Computed values

According to HSE06 hybrid DFT, Y2Pd6In [P-3m1] has an E_f of -0.90 eV per atom.

According to HSE06 hybrid DFT, a neutral Se-on-Cd antisite in Pb2CdSe2Te [Immm] (30-atom cell, from the pure elements) (remark: doubtful: it includes the strain energy of another functional's geometry) has a defect formation energy of 2.23 eV.

According to optB88-vdW, the (110) surface of TaNb2Al9 [C2/m] (10.5 Å film) has a theoretical bandgap energy of 0.00 eV.

According to r²SCAN+D3(BJ)-ATM, a neutral vacant Te site (site 2 of 3) in HgZn5Te6 [P-4m2, no. 115] (24 atoms per supercell, pure elements as reference) has a defect formation energy of 3.13 eV.

According to HSE06 hybrid DFT, a neutral vacant Si site (site 3 of 5) in Ge4Si7C [R3, no. 146] (calculated in a cell of 24 atoms) (remark: doubtful: the moment doesn't fit the electron count, so bands are partly filled on this k-mesh) has a theoretical gap between the highest occupied and lowest unoccupied levels of 0.000 eV, a total spin magnetic moment of the cell of 1.25 μB and a maximum local spin moment of 0.188 μB.

At the rev-vdW-DF2 level, a 2D sheet of RhNbSe2Te2 [Pm, no. 6] (2 layers thick) (remark: doubtful) shows a work function φ of 5.15 eV.

According to HSE06 hybrid DFT, a neutral vacant O site (site 3 of 3) in VAl4O7 [Cmcm, no. 63] (24 atoms per supercell, pure elements as reference) has a defect formation energy of 6.18 eV.

According to HSE06 hybrid DFT, Rb substituting for K in KBS2 [R-3c] (1 in 6) has a theoretical maximum gap around the Fermi energy of 3.857 eV and a theoretical gap between the highest occupied and lowest unoccupied levels of 3.857 eV.

At the DFT (PBEsol) level, Li2CdSiTe2Se2 [C2, no. 5] shows an aggregate compressional wave velocity VP of 3.351 km/s, a transverse elastic wave velocity in the polycrystal of 1.686 km/s and an elastic Debye temperature θD of 189.4 K.

According to HSE06 hybrid DFT, Sn4CdHgSe2Te4 [C2] (remark: doubtful: it includes the strain energy of another functional's geometry) has an E_f of -0.27 eV per atom.

According to r²SCAN+rVV10, YHBrI [P-3m1, no. 164] has an E_f of -1.76 eV per atom.

At the DFT (PBEsol) level, a (110) slab of PdAl2 (ca. 15 Å thick, outermost aluminum exchanged for cadmium) shows a mean distance to the closest neighbouring atom of 2.533 Å, a vertical distance between the top and bottom atoms of 13.14 Å and a separation between a replacement atom and the closest atom in the rest of the thin film of 2.637 Å.

According to HSE06 hybrid DFT, a (11-20) slab of ordered Ta0.5Nb0.5C [R3m, no. 160] (film 7.7 angstroms in thickness) has a theoretical bandgap energy of 0.00 eV.

At the HSEsol level, AuGaSe2 [P42/m, no. 84] shows a theoretical bandgap energy of 3.34 eV.

According to r²SCAN+D3(BJ), HfVBr6 [P-31m] has a maximum local spin moment of 2.553 μB.

According to DFT (PBEsol), a (001) film of Au2Cu (about 11 Å thick, with Zn for the outermost Au) has a mean density of states in a window of roughly ±0.2 eV centred on EF of 0.308 states/eV per atom.

At the LAK level, a (110) slab of ordered Ge0.4Si0.6 [C2/c, no. 15] (9.4 Å film with H-terminated surfaces) shows a conduction band minimum below the vacuum level of 3.09 eV.

At the r²SCAN+SOC level, a neutral Cu vacancy (next to 5 Al, 2 Cu and 3 Pt) in Pt2Cu3Al4 [P2/m] (36-atom cell, from the pure elements) (remark: doubtful: it includes the strain energy of another functional's geometry) shows a defect formation energy of 0.44 eV.

At the HSE06 hybrid DFT level, a neutral native Nb interstitial in TaNbN [P-3m1, no. 164] (24 atoms per supercell, pure elements as reference) (remark: doubtful: it includes the strain energy of another functional's geometry) shows a defect formation energy of 9.16 eV.

At the PET-MAD-S 1.6+D3(BJ) (machine-learned potential) level, AtBr2Cl [Cmc21, no. 36] shows a bulk modulus K of 13 GPa.

At the SG4 level, a (110) slab of La2Rh2Ga [Cmce, no. 64] (film 10.1 angstroms in thickness) shows a work function φ of 2.96 eV.

At the rVV10 level, a 2D sheet of silicon monotelluride [Cmc21, no. 36] (3 layers thick) shows a conduction band minimum below the vacuum level of 4.36 eV.

At the TM level, BaMgAu2Zn [I-4m2, no. 119] (remark: doubtful: it includes the strain energy of another functional's geometry) shows an E_f of -0.42 eV per atom.

At the HSE06 hybrid DFT level, a (100) slab of YPt2Cu2 [I4/mmm, no. 139] (film 3.7 angstroms in thickness) shows a work function φ of 4.08 eV.